DFT results

We ran DFT (r2SCAN) on Zr2Pd5Pt5 [C2/m] and found that its ratio of absorption cross-section to particle volume for a small sphere suspended in water at wavelengths of 400 to 700 nm is 11 μm²/μm³ and its ratio of absorption cross-section to particle volume for a small sphere suspended in water at wavelengths of 700 to 1350 nm is 3.8 μm²/μm³.
When K2Hf3OF12 [R-3m] is calculated with DFT (r2SCAN), the EFG tensor eigenvalue V_zz for Hf is -18.2 ×10²¹ V/m², the quadrupole asymmetry parameter for hafnium is 0.62, the absolute value of the nuclear quadrupole coupling constant of hafnium is 1480 MHz, the highest-frequency Hf NQR line is 304 MHz, the EFG tensor eigenvalue V_zz for O is -0.147 ×10²¹ V/m² and the quadrupole asymmetry parameter for oxygen is 0.00.
We ran r2SCAN+U on Sr2FeF6 [P21/c] and found that its saturation magnetization is 0.34 T.
We ran DFT (r2SCAN) on FePd2Cu2 [C2/m] (remark: metallic, and in good metals electrons carry most of the heat) and found that its B/G is 3.29, its speed of sound (longitudinal) is 4.93 km/s, its S-wave velocity V_S is 2.29 km/s, its mean sound velocity v_m is 2.58 km/s, its Debye temperature is 326 K and its κ_L,min is 0.95 W/m·K.